We ran r2SCAN+U (U by linear response) on KVMoF₆ (space group Pmmm, orthorhombic) (element: Mo) and found that its band-gap energy from the r²SCAN meta-GGA corrected only by its own linear-response Hubbard U is 4.65 eV.